DFT results

1. CuInSiO4 [Imma], substitutional Bi on the Si site (Bi_Si), site fraction 1/6: r2SCAN total magnetic moment per cell 1 μB, maximum local spin moment 0.391 μB
2. delafossite YCuO2 [R-3m], substitutional P on the O site (P_O), site fraction 1/26: HSE06 total magnetic moment per cell 1 μB, maximum local spin moment 0.279 μB
3. iron trigallide [P42/mnm], substitutional Br on the Ga site (Br_Ga) (3-fold site), site fraction 1/24: r2SCAN+rVV10 (remark: doubtful) total magnetic moment per cell 2 μB, maximum local spin moment 1.286 μB
4. BaRhSbO6 [P312], S substituting for O, 16.7% S: r2SCAN+rVV10 total magnetic moment per cell 2 μB, maximum local spin moment 0.983 μB
5. Cu2NiSnO4 [P2/m], substitutional Co on the Cu site (Co_Cu) (site 2 of 2), 25% Co-doped: WC total magnetic moment per cell 6.015 μB, maximum local spin moment 2.013 μB
6. nickel stannate [R3c], substitutional Fe on the Ni site (Fe_Ni), site fraction 1/8: PBEsol (remark: doubtful: the moment doesn't fit the electron count, so bands are partly filled on this k-mesh) total magnetic moment per cell 2.518 μB, maximum local spin moment 3.388 μB
7. Li5NBr2 [Immm], neutral native Br interstitial (Br_i), periodic cell with 40 atoms: r2SCAN+D3(BJ)-ATM total magnetic moment per cell 1 μB, maximum local spin moment 0.675 μB
8. CuAs3O8 [C2/m], substitutional Ni on the Cu site (Ni_Cu), site fraction 1/4: r2SCAN (remark: doubtful) total magnetic moment per cell 3 μB